{"formula": "PtPdTe3S", "sg": "P3m1", "case": "two-dimensional structure, 1 layer", "xc": "rVV10", "energy of cleavage [J m-2]": 0.93}
{"formula": "AlTe", "sg": "C2/m", "case": "two-dimensional structure, 2 layers", "xc": "r²SCAN+D3(BJ)", "energy of cleavage [J m-2]": 0.24}
{"formula": "4H-AgI", "sg": "P63mc", "case": "two-dimensional structure, 4 layers", "xc": "PET-OMat-S+D3(BJ) (machine-learned potential)", "energy of cleavage [J m-2]": 0.28}
{"formula": "Lu2CCl2", "sg": "R-3m", "case": "two-dimensional structure, 1 layer", "xc": "r²SCAN+D3(BJ)", "energy of cleavage [J m-2]": 0.26}
{"formula": "As2O3", "sg": "C2", "case": "sheet, 3 layers", "xc": "rVV10", "energy of cleavage [J m-2]": 0.28}
{"formula": "Nb2IrS6", "sg": "C2/m", "case": "two-dimensional structure, 2 layers", "xc": "r²SCAN+D3(BJ)", "energy of cleavage [J m-2]": 0.42}
{"formula": "Pt3TeS4Se", "sg": "R3", "case": "two-dimensional structure, 1 layer", "xc": "r²SCAN+D3(BJ)", "energy of cleavage [J m-2]": 0.47}
{"formula": "VNICl3", "sg": "P-1", "case": "two-dimensional structure, 1 layer", "xc": "HSE06+D3", "energy of cleavage [J m-2]": 0.13}
{"formula": "ordered HfS1.5Se0.5", "sg": "P-3m1", "case": "two-dimensional structure, 2 layers", "xc": "HSE06+D3", "energy of cleavage [J m-2]": 0.25}
{"formula": "NbSe2Br2", "sg": "C2/m", "case": "sheet, 1 layer", "xc": "r²SCAN+D3(BJ)", "energy of cleavage [J m-2]": 0.27}
{"formula": "TaMo2S6", "sg": "Cm", "case": "two-dimensional structure, 2 layers", "xc": "r²SCAN+D3(BJ)-ATM", "energy of cleavage [J m-2]": 0.37}
{"formula": "ordered WS0.5Te1.5", "sg": "Pm", "case": "two-dimensional structure, 2 layers", "xc": "r²SCAN+D3(BJ)", "energy of cleavage [J m-2]": 0.43}